Calculated properties

1. monoclinic hafnium oxide, La_Hf-Y_Hf, charge -1, spin 1/2, about C1 symmetry, nucleus: O with 1 O at 2.13 Å, 3 Hf at 2.20 to 2.21 Å and 1 Y at 2.46 Å, 2.13 Å from the atom with the most spin: DD-PBE0 on HSE06 geometries (remark: this charge is never the stable one) isotropic hyperfine parameter a for ¹⁷O -66.0 MHz, uniaxial hyperfine constant b of the oxygen-17 nucleus (A∥ = a + 2b) -63.0 MHz, quadrupolar coupling constant χ of oxygen-17 -5.92 MHz, net unpaired spin inside the atomic Voronoi polyhedron 0.384 electrons